First-principles data

Ca3ZnAl3Ga2 (P-62m) (on the lattice of Ca3ZnAl3Sn2) was studied in HSEsol, where its calculated band gap equals 0.0 eV.
Within r2SCAN+SOC, WRu5N3 (No. 156) is found to have a mean atomic volume of 11 Å³ per atom.